{"compound": "tetragonal Ba₂AgAu₄Si₃", "space_group": "P4̄m2, tetragonal", "method": "DFT-r2SCAN", "Si 3p orbital occupancy per atom": 3.3, "occupied Si 3p band center relative to the Fermi level [eV]": -2.98}
{"compound": "cubic HfTaTc₂", "space_group": "Fm3̄m, cubic", "method": "DFT-r2SCAN", "Hf 5d orbital occupancy per atom": 3.0, "occupied Hf 5d band center relative to the Fermi level [eV]": -2.30, "Ta 5d orbital occupancy per atom": 3.8, "occupied Ta 5d band center relative to the Fermi level [eV]": -2.39, "Tc 4d orbital occupancy per atom": 6.2, "occupied Tc 4d band center relative to the Fermi level [eV]": -2.07}
{"compound": "monoclinic SrPb₅Br₁₂", "space_group": "C2/m, monoclinic", "method": "r²SCAN+rVV10", "Pb 6s orbital occupancy per atom": 2.0, "DOS-weighted average of E − E_VBM over occupied Pb 6s states [eV]": -6.34, "Pb 6p orbital occupancy per atom": 1.4, "Br 4p orbital occupancy per atom": 5.4, "DOS-weighted average of E − E_VBM over occupied Br 4p states [eV]": -1.60}
{"compound": "cubic PdAsSe", "space_group": "P2₁3, cubic", "method": "DFT-r2SCAN", "Se 4p orbital occupancy per atom": 4.3, "occupied Se 4p band center relative to the Fermi level [eV]": -3.99}